DFT results

β-Si$_{3}$N$_{4}$(0001) termination carrying 6.0 NH$_{2}$ + 6.0 NH per nm², N atom (in C9H24HfN3; bonded to 2 C and Hf; accepting an H bond from N; one of 3 alike) of the adsorbed product of the step N-H* + Hf(NEtMe)4 → N-Hf(NEtMe)3* + HNEtMe, coverage 0.67 per nm² | r2SCAN ΔSCF on r2SCAN+rVV10 geometries (remark: its lab check passed, but had no case like this; the product may have lower forms) | core-level N 1s binding energy (from the vacuum level of the adsorbate-free surface, calibrated to one measured line) 401.28 eV | core-level N 1s binding-energy shift (relative to the substrate's own line) 0.86 eV | initial-state part of the N 1s shift (relative to the substrate's own line) 0.59 eV | final-state (screening) part of the N 1s shift (relative to the substrate's own line) 0.27 eV